Relaxed structures from a DFT study of O on C's site at the Si core of the basal 90° Shockley partial in SiC (P63mc)

They can include metastable forms and reference structures, such as a clean host or a free molecule. Learned potentials proposed many of the starting structures, and made any amorphous part.

The defect in the dipole's cell (C447OSi448, charge -2), relaxed in r2SCAN:
896
Lattice="19.5304 -20.1947 -1.4829 17.7455 20.1947 1.5496 0 0 12.3107" pbc="T T T"
C 7.015 -2.981 -0.082
Si 5.338 -2.254 -0.096
C 19.108 -17.97 0
Si 20.903 -17.345 -0.012
C 15.683 -15.438 0.02
C 20.987 -15.45 0.005
Si 17.457 -14.81 0.016
Si 22.778 -14.823 0.005
C 17.499 -12.913 0.027
C 22.817 -12.917 0.025
Si 15.733 -12.284 0.031
Si 21.042 -12.283 0.026
Si 26.391 -12.305 0.044
C 10.43 -10.423 0.031
C 15.736 -10.401 0.04
C 21.054 -10.389 0.038
C 26.402 -10.388 0.047
Si 13.962 -9.786 0.041
Si 19.273 -9.759 0.042
Si 24.622 -9.736 0.042
C 8.649 -7.956 0.006
C 24.621 -7.82 0.049
Si 10.421 -7.363 0.039
Si 26.406 -7.156 0.05
C 31.821 -5.314 0.047
Si 6.938 -4.856 -0.03
C 33.752 -2.813 0.029
Si 31.98 -2.152 0.027
Si 26.197 -2.031 0.048
C 13.941 -7.904 0.053
C 19.251 -7.863 0.053
C 29.976 -7.816 0.054
Si 15.696 -7.261 0.057
Si 21.024 -7.225 0.052
C 10.413 -5.511 0.061
C 15.643 -5.377 0.075
C 20.968 -5.336 0.06
C 26.393 -5.237 0.052
Si 12.14 -4.822 0.08
Si 17.392 -4.727 0.071
Si 22.74 -4.681 0.056
Si 28.192 -4.54 0.051
C 12.083 -2.936 0.123
C 17.272 -2.835 0.084
C 22.613 -2.794 0.059
C 28.199 -2.547 0.051
Si 15.479 -2.219 0.104
Si 20.789 -2.181 0.068
C 15.245 -0.333 0.129
C 20.547 -0.301 0.069
C 25.77 -0.214 0.063
Si 18.756 0.323 0.084
Si 10.321 -2.409 0.152
Si 13.423 0.279 0.184
C 9.896 -0.575 0.449
C 8.31 -0.559 1.103
Si 7.893 -2.393 1.443
C 2.94 -0.317 1.434
Si 4.763 0.294 1.378
C 4.942 2.186 1.441
Si 6.779 2.771 1.443
Si 18.243 -17.335 1.542
C 23.66 -15.468 1.539
Si 20.11 -14.812 1.547
Si 7.769 -7.356 1.539
C 7.782 -5.498 1.523
C 4.444 -2.876 1.456
Si 2.72 -2.214 1.466
Si 36.691 0.332 1.544
C 6.822 4.68 1.496
Si 10.431 10.449 1.543
C 15.804 12.31 1.538
C 21.102 12.282 1.537
Si 17.588 12.932 1.535
Si 22.874 12.883 1.537
Si 12.246 12.982 1.537
C 17.651 14.824 1.52
C 22.912 14.762 1.516
Si 14.107 15.487 1.523
Si 19.44 15.451 1.511
C 19.564 17.349 1.485
Si 17.819 17.996 1.496
C 18.33 -15.443 1.552
Si 14.826 -14.79 1.563
C 14.857 -12.902 1.569
C 20.153 -12.912 1.562
C 25.491 -12.939 1.576
Si 13.089 -12.284 1.57
Si 18.382 -12.285 1.567
Si 23.714 -12.287 1.568
C 13.089 -10.412 1.577
C 18.389 -10.395 1.578
C 23.728 -10.382 1.578
Si 11.313 -9.815 1.572
Si 16.613 -9.768 1.581
Si 21.944 -9.748 1.579
Si 27.293 -9.733 1.588
C 11.303 -7.95 1.579
C 16.588 -7.877 1.594
C 21.931 -7.846 1.589
C 27.3 -7.807 1.589
Si 13.054 -7.303 1.593
Si 18.353 -7.242 1.594
Si 23.711 -7.196 1.588
Si 29.083 -7.153 1.591
C 13.019 -5.427 1.614
C 18.294 -5.355 1.606
C 23.668 -5.303 1.594
C 29.101 -5.22 1.588
Si 9.544 -4.921 1.601
Si 14.752 -4.754 1.618
Si 20.054 -4.709 1.602
Si 30.932 -4.652 1.584
Si 25.45 -4.622 1.591
C 14.649 -2.86 1.643
C 19.927 -2.819 1.608
C 31.017 -2.754 1.577
C 25.346 -2.736 1.591
Si 18.123 -2.199 1.622
Si 34.679 -2.185 1.565
Si 23.48 -2.139 1.597
Si 29.244 -2.019 1.58
O 29.867 -0.351 1.566
C 17.903 -0.315 1.629
C 23.166 -0.276 1.598
C 34.895 -0.292 1.559
Si 21.394 0.337 1.606
Si 31.44 0.357 1.569
Si 26.76 0.455 1.589
C 10.507 2.086 1.644
C 15.929 2.203 1.629
C 21.234 2.232 1.599
C 31.559 2.241 1.571
C 26.453 2.346 1.584
Si 12.301 2.771 1.637
Si 17.695 2.837 1.611
Si 22.982 2.871 1.59
Si 33.345 2.864 1.565
Si 28.172 2.976 1.578
C 12.234 4.675 1.596
C 17.609 4.728 1.59
C 22.914 4.761 1.581
C 28.182 4.846 1.577
Si 8.627 5.293 1.559
Si 14.019 5.334 1.591
Si 19.378 5.364 1.583
Si 24.665 5.42 1.579
Si 29.944 5.429 1.576
C 8.637 7.225 1.553
C 13.99 7.242 1.572
C 19.337 7.259 1.57
C 24.64 7.297 1.573
C 29.955 7.308 1.58
Si 12.204 7.87 1.566
Si 17.559 7.879 1.569
Si 22.87 7.888 1.569
Si 28.179 7.907 1.579
C 12.207 9.782 1.551
C 17.551 9.771 1.555
C 22.857 9.764 1.558
Si 15.778 10.409 1.552
Si 21.091 10.394 1.553
Si 26.399 10.371 1.567
C 9.559 -3.089 1.663
Si 12.867 -2.261 1.67
Si 16.098 0.309 1.656
C 12.572 -0.377 1.751
Si 10.704 0.186 1.886
Si 7.494 0.208 2.752
C 5.624 -0.359 2.887
Si 6.938 -4.856 3.047
C 7.015 -2.981 2.996
Si 5.338 -2.254 2.982
Si 2.079 0.322 2.983
C 7.686 2.107 2.971
C 2.247 2.214 3.003
Si 4.058 2.829 2.989
Si 5.932 5.338 3.037
Si 22.074 15.42 3.047
C 16.907 17.362 3.04
C 19.11 -17.97 3.076
Si 20.903 -17.344 3.064
C 15.693 -15.428 3.099
C 20.987 -15.449 3.082
Si 17.461 -14.805 3.094
Si 22.778 -14.823 3.082
C 17.502 -12.909 3.104
C 22.817 -12.917 3.102
Si 15.735 -12.282 3.108
Si 21.043 -12.283 3.103
Si 26.391 -12.305 3.122
C 10.429 -10.422 3.108
C 15.737 -10.4 3.117
C 21.054 -10.388 3.116
C 26.402 -10.388 3.124
Si 13.962 -9.785 3.118
Si 19.273 -9.759 3.119
Si 24.622 -9.736 3.12
C 8.649 -7.955 3.084
C 13.941 -7.904 3.13
C 19.251 -7.863 3.13
C 24.621 -7.82 3.126
C 29.976 -7.816 3.131
Si 10.421 -7.363 3.116
Si 15.696 -7.261 3.135
Si 21.024 -7.225 3.129
Si 26.406 -7.156 3.128
C 10.413 -5.511 3.138
C 20.968 -5.336 3.138
C 31.822 -5.314 3.123
C 26.393 -5.237 3.129
Si 17.392 -4.727 3.149
Si 22.74 -4.681 3.134
Si 28.192 -4.54 3.124
C 22.613 -2.794 3.138
C 33.752 -2.813 3.108
C 28.199 -2.547 3.116
Si 20.79 -2.181 3.146
Si 31.98 -2.152 3.122
Si 26.197 -2.031 3.132
C 20.547 -0.301 3.149
C 32.247 -0.267 3.106
C 25.77 -0.214 3.12
Si 34.044 0.346 3.099
Si 24.022 0.363 3.125
C 34.207 2.236 3.1
C 23.854 2.26 3.124
C 29.001 2.381 3.139
Si 9.544 2.695 3.136
Si 20.351 2.85 3.138
Si 25.575 2.94 3.116
Si 30.749 2.915 3.128
C 9.527 4.63 3.115
C 14.931 4.712 3.134
C 20.269 4.739 3.124
C 25.543 4.819 3.111
C 30.811 4.799 3.114
Si 11.32 5.301 3.127
Si 16.708 5.354 3.127
Si 22.03 5.377 3.119
Si 27.3 5.446 3.115
C 11.31 7.225 3.106
C 16.669 7.253 3.11
C 21.993 7.267 3.109
C 27.294 7.317 3.115
Si 9.531 7.874 3.092
Si 14.885 7.875 3.108
Si 20.221 7.881 3.107
Si 25.52 7.901 3.111
C 9.538 9.796 3.082
C 14.883 9.774 3.093
C 20.208 9.767 3.094
C 25.512 9.768 3.105
Si 13.106 10.422 3.088
Si 18.44 10.403 3.091
Si 23.74 10.38 3.096
C 13.131 12.331 3.077
C 18.461 12.299 3.076
C 23.741 12.256 3.08
Si 14.923 12.947 3.075
Si 20.237 12.917 3.072
C 14.984 14.841 3.064
C 20.294 14.806 3.054
Si 16.785 15.466 3.057
C 15.643 -5.377 3.152
Si 12.14 -4.822 3.157
C 12.083 -2.935 3.201
C 17.272 -2.835 3.162
Si 10.321 -2.409 3.23
Si 15.479 -2.219 3.182
C 15.245 -0.333 3.207
Si 18.756 0.323 3.163
C 13.239 2.172 3.187
C 18.593 2.217 3.151
Si 15.015 2.819 3.165
Si 13.423 0.279 3.261
Si 28.569 0.57 3.374
C 9.896 -0.575 3.526
C 8.31 -0.559 4.181
C 4.443 -2.876 4.534
Si 7.893 -2.393 4.521
Si 2.72 -2.214 4.543
C 2.939 -0.317 4.511
Si 4.763 0.294 4.456
C 4.942 2.186 4.518
Si 6.779 2.771 4.52
Si 18.248 -17.334 4.621
C 23.66 -15.468 4.617
C 18.334 -15.441 4.63
Si 14.831 -14.782 4.64
Si 20.112 -14.811 4.625
C 14.86 -12.896 4.646
C 20.154 -12.911 4.64
Si 13.09 -12.281 4.648
Si 18.384 -12.283 4.644
Si 23.714 -12.288 4.645
Si 11.313 -9.814 4.65
Si 7.769 -7.356 4.617
C 7.782 -5.497 4.6
Si 34.681 -2.185 4.644
C 34.898 -0.293 4.632
Si 36.692 0.332 4.619
Si 33.359 2.876 4.646
C 6.822 4.68 4.574
Si 8.627 5.293 4.637
C 8.637 7.225 4.63
C 13.991 7.242 4.649
C 19.337 7.259 4.647
C 24.642 7.295 4.649
Si 12.204 7.87 4.643
Si 17.559 7.879 4.646
Si 22.871 7.887 4.646
C 12.207 9.782 4.628
C 17.551 9.771 4.632
C 22.857 9.764 4.636
Si 10.431 10.449 4.621
Si 15.778 10.409 4.629
Si 21.091 10.394 4.63
Si 26.398 10.372 4.644
C 15.804 12.31 4.616
C 21.102 12.282 4.614
Si 17.588 12.932 4.612
Si 22.874 12.883 4.614
Si 12.246 12.982 4.614
C 17.651 14.824 4.597
C 22.912 14.762 4.594
Si 14.107 15.487 4.602
Si 19.44 15.451 4.589
C 19.564 17.349 4.562
Si 17.819 17.996 4.574
C 18.019 19.891 4.56
C 25.491 -12.94 4.654
C 13.089 -10.41 4.654
C 18.39 -10.394 4.656
C 23.728 -10.383 4.656
Si 16.613 -9.767 4.659
Si 21.944 -9.748 4.657
Si 27.293 -9.734 4.666
C 11.303 -7.949 4.656
C 16.588 -7.877 4.671
C 21.93 -7.847 4.666
C 27.3 -7.808 4.666
Si 13.054 -7.303 4.67
Si 18.353 -7.242 4.671
Si 23.71 -7.197 4.666
Si 29.082 -7.152 4.668
C 13.019 -5.427 4.692
C 18.294 -5.355 4.684
C 23.667 -5.304 4.671
C 29.099 -5.221 4.665
Si 9.544 -4.921 4.679
Si 14.752 -4.754 4.696
Si 20.054 -4.709 4.679
Si 30.933 -4.651 4.665
Si 25.45 -4.626 4.67
C 9.559 -3.089 4.741
C 14.649 -2.86 4.721
C 19.927 -2.819 4.686
C 31.019 -2.761 4.659
C 25.347 -2.741 4.67
Si 12.867 -2.261 4.748
Si 18.123 -2.2 4.699
Si 23.484 -2.139 4.675
Si 29.225 -2.024 4.673
C 17.903 -0.315 4.708
C 23.179 -0.272 4.673
C 29.668 -0.198 4.683
Si 16.099 0.309 4.734
Si 21.401 0.337 4.683
Si 31.414 0.381 4.659
Si 26.593 0.539 4.679
C 10.507 2.086 4.722
C 15.929 2.203 4.707
C 21.237 2.232 4.675
C 31.597 2.269 4.654
C 26.402 2.413 4.673
Si 12.301 2.771 4.715
Si 17.695 2.837 4.689
Si 22.986 2.87 4.666
Si 28.15 3.009 4.679
C 12.234 4.675 4.674
C 17.609 4.728 4.668
C 22.916 4.76 4.658
C 28.174 4.869 4.66
Si 14.019 5.334 4.669
Si 19.378 5.364 4.661
Si 24.667 5.416 4.654
Si 29.943 5.436 4.656
C 29.955 7.313 4.657
Si 28.178 7.908 4.656
C 12.572 -0.377 4.829
Si 10.704 0.186 4.964
Si 7.493 0.208 5.83
C 5.623 -0.359 5.965
C 7.686 2.107 6.049
Si 20.905 -17.344 6.143
Si 6.938 -4.856 6.125
C 7.015 -2.981 6.073
Si 5.338 -2.254 6.06
Si 2.079 0.322 6.061
C 2.246 2.215 6.08
Si 4.058 2.829 6.066
Si 5.932 5.338 6.114
Si 20.237 12.917 6.15
C 14.984 14.84 6.141
C 20.294 14.807 6.131
Si 22.074 15.421 6.125
Si 16.785 15.466 6.134
C 16.909 17.362 6.117
C 19.113 -17.969 6.156
C 15.696 -15.424 6.176
C 20.989 -15.449 6.16
Si 17.464 -14.803 6.172
Si 22.778 -14.823 6.16
C 17.503 -12.908 6.182
C 22.818 -12.917 6.18
Si 15.736 -12.28 6.186
Si 21.043 -12.283 6.181
Si 26.39 -12.305 6.199
C 10.429 -10.419 6.187
C 15.737 -10.398 6.196
C 21.054 -10.388 6.193
C 26.401 -10.389 6.202
Si 13.962 -9.785 6.196
Si 19.273 -9.758 6.197
Si 24.621 -9.737 6.198
C 8.649 -7.955 6.162
C 13.941 -7.904 6.208
C 19.251 -7.863 6.208
C 24.619 -7.823 6.204
C 29.976 -7.817 6.208
Si 10.421 -7.363 6.194
Si 15.696 -7.261 6.213
Si 21.024 -7.225 6.207
Si 26.403 -7.16 6.206
C 10.413 -5.511 6.216
C 15.643 -5.377 6.23
C 20.968 -5.336 6.215
C 31.822 -5.318 6.202
C 26.388 -5.246 6.207
Si 12.14 -4.822 6.235
Si 17.392 -4.727 6.227
Si 22.74 -4.681 6.212
Si 28.185 -4.547 6.206
C 17.272 -2.835 6.24
C 22.613 -2.794 6.215
C 33.755 -2.814 6.186
C 28.178 -2.585 6.202
Si 20.791 -2.181 6.223
Si 31.982 -2.142 6.194
Si 26.21 -2.041 6.208
C 20.551 -0.301 6.225
C 32.278 -0.264 6.181
C 25.783 -0.218 6.217
Si 18.758 0.323 6.24
Si 34.052 0.346 6.176
Si 24.025 0.363 6.214
Si 28.792 0.525 6.245
C 18.594 2.217 6.228
C 34.218 2.238 6.179
C 23.848 2.261 6.21
C 29.014 2.402 6.2
Si 9.544 2.695 6.214
Si 15.015 2.819 6.243
Si 20.352 2.85 6.214
Si 30.76 2.932 6.193
Si 25.56 2.961 6.212
C 9.527 4.63 6.193
C 14.931 4.712 6.212
C 20.269 4.739 6.201
C 25.537 4.835 6.2
C 30.818 4.815 6.192
Si 11.32 5.301 6.204
Si 16.708 5.354 6.204
Si 22.031 5.377 6.196
Si 27.296 5.459 6.198
C 11.31 7.224 6.184
C 16.669 7.253 6.188
C 21.993 7.267 6.186
C 27.292 7.326 6.195
Si 9.531 7.874 6.17
Si 14.885 7.875 6.185
Si 20.221 7.881 6.184
Si 25.518 7.904 6.189
C 9.538 9.796 6.159
C 14.883 9.774 6.17
C 20.208 9.767 6.172
C 25.511 9.77 6.182
Si 13.106 10.421 6.166
Si 18.44 10.403 6.168
Si 23.739 10.381 6.173
C 13.131 12.331 6.155
C 18.46 12.299 6.153
C 23.741 12.257 6.158
Si 14.923 12.946 6.153
C 12.083 -2.936 6.278
Si 10.321 -2.409 6.308
Si 15.479 -2.219 6.26
C 15.245 -0.334 6.284
Si 13.423 0.279 6.339
C 13.239 2.172 6.265
C 9.896 -0.575 6.604
C 8.31 -0.559 7.258
Si 4.762 0.294 7.534
C 4.443 -2.876 7.611
Si 7.893 -2.393 7.598
Si 2.72 -2.214 7.621
C 2.938 -0.317 7.589
C 4.941 2.186 7.596
Si 6.779 2.771 7.598
C 19.564 17.349 7.64
C 18.018 19.892 7.637
Si 18.248 -17.334 7.698
C 23.66 -15.468 7.695
C 18.334 -15.441 7.708
Si 14.831 -14.782 7.716
Si 20.112 -14.811 7.704
C 14.86 -12.896 7.724
C 20.154 -12.911 7.718
C 25.491 -12.94 7.732
Si 13.09 -12.281 7.726
Si 18.384 -12.283 7.722
Si 23.714 -12.288 7.724
C 13.089 -10.41 7.733
C 18.39 -10.394 7.734
C 23.728 -10.384 7.734
Si 11.313 -9.814 7.728
Si 16.613 -9.767 7.737
Si 21.944 -9.749 7.735
Si 27.293 -9.735 7.744
C 11.303 -7.949 7.734
C 16.588 -7.877 7.749
C 21.929 -7.847 7.744
C 27.299 -7.81 7.744
Si 7.769 -7.356 7.695
Si 13.054 -7.303 7.748
Si 18.353 -7.242 7.75
Si 23.709 -7.198 7.744
Si 29.082 -7.154 7.747
C 7.782 -5.497 7.678
C 23.666 -5.305 7.749
C 29.099 -5.227 7.743
Si 30.932 -4.651 7.74
Si 25.449 -4.627 7.746
C 31.02 -2.762 7.732
C 25.345 -2.739 7.747
Si 34.682 -2.184 7.721
Si 29.228 -2.015 7.736
C 34.902 -0.292 7.714
C 29.713 -0.192 7.731
Si 36.693 0.333 7.699
Si 31.441 0.381 7.726
Si 26.704 0.512 7.746
C 31.602 2.276 7.726
C 26.427 2.389 7.74
Si 22.979 2.871 7.746
Si 33.363 2.879 7.721
Si 28.161 3.008 7.734
C 6.822 4.68 7.652
C 17.61 4.728 7.745
C 22.913 4.762 7.736
C 28.177 4.871 7.733
Si 8.627 5.293 7.714
Si 14.019 5.334 7.747
Si 19.379 5.364 7.739
Si 24.661 5.428 7.734
Si 29.945 5.441 7.731
C 8.637 7.225 7.708
C 13.991 7.242 7.727
C 19.337 7.258 7.725
C 24.638 7.304 7.729
C 29.955 7.317 7.736
Si 12.204 7.87 7.721
Si 17.559 7.879 7.724
Si 22.869 7.89 7.724
Si 28.178 7.913 7.734
C 12.207 9.782 7.706
C 17.551 9.771 7.71
C 22.855 9.766 7.714
Si 10.43 10.449 7.698
Si 15.778 10.409 7.707
Si 21.09 10.395 7.708
Si 26.398 10.373 7.722
C 15.804 12.309 7.693
C 21.102 12.283 7.692
Si 17.587 12.932 7.69
Si 22.874 12.884 7.692
Si 12.245 12.981 7.692
C 17.651 14.824 7.675
C 22.912 14.762 7.671
Si 14.106 15.488 7.68
Si 19.44 15.451 7.666
Si 17.82 17.996 7.651
C 13.019 -5.427 7.77
C 18.294 -5.355 7.762
Si 9.544 -4.921 7.756
Si 14.752 -4.754 7.773
Si 20.055 -4.709 7.757
C 9.559 -3.089 7.819
C 14.649 -2.861 7.798
C 19.928 -2.819 7.764
Si 12.867 -2.261 7.826
Si 18.123 -2.2 7.777
Si 23.485 -2.141 7.752
C 17.904 -0.315 7.785
C 23.179 -0.275 7.753
Si 16.099 0.309 7.812
Si 21.401 0.338 7.761
C 10.507 2.086 7.8
C 15.93 2.203 7.784
C 21.233 2.232 7.754
Si 12.301 2.771 7.793
Si 17.696 2.837 7.766
C 12.234 4.675 7.751
C 12.572 -0.378 7.907
Si 10.704 0.186 8.042
Si 7.493 0.208 8.907
C 5.624 -0.359 9.042
Si 5.338 -2.254 9.137
Si 2.079 0.322 9.14
C 7.686 2.107 9.126
Si 4.058 2.829 9.145
C 19.11 -17.97 9.235
Si 20.903 -17.344 9.222
C 20.987 -15.449 9.239
Si 17.461 -14.805 9.249
Si 22.778 -14.823 9.238
C 8.649 -7.955 9.239
Si 6.938 -4.856 9.203
C 7.015 -2.981 9.151
Si 28.794 0.525 9.219
C 2.247 2.215 9.159
Si 5.932 5.338 9.193
Si 9.532 7.874 9.248
C 9.538 9.795 9.237
C 14.883 9.773 9.248
C 20.208 9.767 9.249
Si 13.106 10.421 9.244
Si 18.44 10.403 9.246
C 13.131 12.329 9.233
C 18.46 12.299 9.231
C 23.741 12.257 9.236
Si 14.923 12.946 9.23
Si 20.237 12.917 9.228
C 14.984 14.839 9.219
C 20.294 14.807 9.209
Si 22.074 15.421 9.202
Si 16.784 15.466 9.212
C 16.91 17.362 9.195
C 15.693 -15.428 9.253
C 17.502 -12.909 9.26
C 22.817 -12.917 9.258
Si 15.735 -12.282 9.264
Si 21.043 -12.283 9.259
Si 26.391 -12.305 9.277
C 10.429 -10.422 9.265
C 15.737 -10.4 9.274
C 21.054 -10.389 9.272
C 26.401 -10.389 9.28
Si 13.962 -9.786 9.274
Si 19.273 -9.759 9.275
Si 24.621 -9.737 9.275
C 13.941 -7.904 9.286
C 19.251 -7.863 9.286
C 24.619 -7.823 9.281
C 29.976 -7.817 9.287
Si 10.421 -7.363 9.272
Si 15.696 -7.261 9.291
Si 21.024 -7.225 9.285
Si 26.403 -7.16 9.282
C 10.413 -5.511 9.294
C 15.643 -5.377 9.308
C 20.968 -5.336 9.293
C 31.822 -5.318 9.279
C 26.388 -5.246 9.284
Si 12.14 -4.822 9.313
Si 17.392 -4.727 9.304
Si 22.74 -4.681 9.29
Si 28.185 -4.547 9.279
C 17.272 -2.835 9.317
C 22.613 -2.794 9.293
C 33.755 -2.814 9.263
C 28.178 -2.585 9.276
Si 15.479 -2.219 9.337
Si 20.791 -2.181 9.301
Si 31.983 -2.142 9.265
Si 26.21 -2.041 9.283
C 20.551 -0.301 9.303
C 32.279 -0.264 9.268
C 25.783 -0.217 9.277
Si 18.758 0.323 9.318
Si 34.052 0.346 9.257
Si 24.025 0.364 9.288
C 13.239 2.172 9.342
C 18.594 2.217 9.306
C 34.218 2.238 9.257
C 23.848 2.261 9.282
C 29.013 2.401 9.265
Si 9.544 2.695 9.292
Si 15.015 2.819 9.321
Si 20.352 2.85 9.294
Si 30.76 2.932 9.263
Si 25.56 2.961 9.268
C 9.527 4.63 9.271
C 14.931 4.712 9.29
C 20.269 4.739 9.28
C 25.537 4.835 9.269
C 30.817 4.815 9.268
Si 11.32 5.301 9.282
Si 16.708 5.354 9.282
Si 22.031 5.377 9.275
Si 27.296 5.458 9.269
C 11.31 7.224 9.262
C 16.669 7.253 9.265
C 21.993 7.267 9.265
C 27.292 7.326 9.272
Si 14.885 7.875 9.263
Si 20.221 7.881 9.262
Si 25.518 7.904 9.268
C 25.511 9.77 9.261
Si 23.739 10.381 9.251
C 12.083 -2.936 9.356
Si 10.321 -2.409 9.385
C 15.245 -0.334 9.362
Si 13.423 0.279 9.417
C 9.896 -0.575 9.682
C 8.31 -0.559 10.336
Si 4.763 0.294 10.611
C 4.443 -2.876 10.689
Si 7.893 -2.393 10.676
Si 2.72 -2.214 10.699
C 2.939 -0.317 10.667
C 4.942 2.186 10.674
Si 6.779 2.771 10.676
C 6.822 4.68 10.729
C 22.912 14.762 10.749
Si 19.44 15.451 10.744
C 19.564 17.349 10.718
Si 17.82 17.996 10.729
C 18.019 19.892 10.717
Si 18.243 -17.335 10.777
C 23.66 -15.468 10.773
C 18.33 -15.443 10.786
Si 14.826 -14.79 10.793
Si 20.11 -14.812 10.781
C 14.857 -12.902 10.801
C 20.153 -12.912 10.796
C 25.491 -12.94 10.809
Si 13.089 -12.284 10.804
Si 18.382 -12.285 10.8
Si 23.714 -12.288 10.801
C 13.089 -10.412 10.811
C 18.389 -10.395 10.812
C 23.728 -10.383 10.812
Si 11.313 -9.815 10.806
Si 16.613 -9.768 10.815
Si 21.944 -9.749 10.812
Si 27.293 -9.734 10.821
C 11.303 -7.95 10.812
C 16.588 -7.877 10.827
C 21.93 -7.847 10.822
C 27.3 -7.808 10.822
Si 7.769 -7.356 10.772
Si 13.054 -7.303 10.826
Si 18.353 -7.242 10.827
Si 23.71 -7.197 10.821
Si 29.082 -7.152 10.825
C 7.782 -5.498 10.756
C 13.019 -5.427 10.848
C 18.294 -5.355 10.84
C 23.667 -5.304 10.827
C 29.099 -5.221 10.822
Si 9.544 -4.921 10.834
Si 20.054 -4.709 10.835
Si 30.933 -4.651 10.814
Si 25.45 -4.626 10.823
C 19.927 -2.819 10.841
C 31.019 -2.761 10.806
C 25.347 -2.741 10.823
Si 34.681 -2.185 10.797
Si 23.483 -2.139 10.83
Si 29.225 -2.024 10.799
C 23.179 -0.272 10.833
C 34.898 -0.293 10.796
C 29.667 -0.198 10.779
Si 21.401 0.337 10.84
Si 36.692 0.332 10.779
Si 31.414 0.381 10.793
Si 26.591 0.538 10.813
C 21.237 2.232 10.833
C 31.597 2.269 10.799
C 26.402 2.413 10.807
Si 17.695 2.837 10.844
Si 22.986 2.87 10.825
Si 33.359 2.876 10.795
Si 28.15 3.007 10.79
C 12.234 4.675 10.829
C 17.609 4.728 10.823
C 22.916 4.76 10.815
C 28.174 4.868 10.806
Si 8.627 5.293 10.792
Si 14.019 5.334 10.824
Si 19.378 5.364 10.816
Si 24.667 5.416 10.815
Si 29.943 5.435 10.807
C 8.637 7.225 10.786
C 13.991 7.242 10.805
C 19.337 7.259 10.803
C 24.642 7.295 10.808
C 29.955 7.313 10.814
Si 12.204 7.87 10.799
Si 17.559 7.879 10.802
Si 22.871 7.887 10.803
Si 28.178 7.908 10.813
C 12.207 9.782 10.784
C 17.551 9.771 10.788
C 22.857 9.764 10.792
Si 10.43 10.449 10.776
Si 15.778 10.409 10.785
Si 21.091 10.394 10.786
Si 26.398 10.372 10.8
C 15.804 12.309 10.771
C 21.102 12.282 10.77
Si 17.587 12.932 10.768
Si 22.874 12.884 10.77
Si 12.245 12.981 10.77
C 17.651 14.824 10.753
Si 14.106 15.488 10.756
Si 14.752 -4.754 10.851
C 9.559 -3.089 10.896
C 14.649 -2.86 10.876
Si 12.867 -2.261 10.903
Si 18.123 -2.2 10.855
C 17.903 -0.315 10.862
Si 16.099 0.309 10.889
C 10.507 2.086 10.877
C 15.929 2.203 10.862
Si 12.301 2.771 10.87
C 12.572 -0.377 10.984
Si 10.704 0.186 11.119
Si 7.494 0.208 11.985
C 5.624 -0.359 12.12
Si 28.576 0.564 12.103
Si 2.079 0.322 12.217
C 7.686 2.107 12.204
C 2.247 2.214 12.237
Si 4.058 2.829 12.222
C 32.249 -0.267 12.343
Si 34.044 0.345 12.333
C 34.207 2.236 12.336
C 29.002 2.379 12.328
Si 30.749 2.915 12.328
C 9.527 4.63 12.348
C 30.811 4.799 12.346
Si 5.932 5.338 12.27
C 11.31 7.224 12.339
C 16.669 7.253 12.343
C 21.993 7.267 12.342
Si 9.531 7.874 12.325
Si 14.885 7.875 12.341
Si 20.221 7.881 12.34
Si 25.52 7.901 12.346
C 9.538 9.796 12.315
C 14.883 9.774 12.326
C 20.208 9.767 12.327
C 25.512 9.768 12.339
Si 13.106 10.421 12.321
Si 18.44 10.403 12.324
Si 23.74 10.38 12.329
C 13.13 12.331 12.311
C 18.461 12.299 12.309
C 23.741 12.256 12.313
Si 14.923 12.946 12.308
Si 20.237 12.917 12.306
C 14.984 14.84 12.297
C 20.294 14.806 12.287
Si 22.074 15.42 12.28
Si 16.785 15.466 12.29
C 16.909 17.362 12.273
Si 24.021 0.363 12.378
C 13.239 2.172 12.42
C 18.593 2.217 12.383
C 23.853 2.26 12.367
Si 9.544 2.695 12.369
Si 15.015 2.819 12.398
Si 20.351 2.85 12.371
Si 25.575 2.941 12.364
C 14.931 4.712 12.367
C 20.269 4.739 12.357
C 25.543 4.819 12.358
Si 11.32 5.301 12.359
Si 16.708 5.354 12.36
Si 22.03 5.377 12.352
Si 27.301 5.446 12.352
C 27.294 7.316 12.352
C 18.02 19.891 13.795
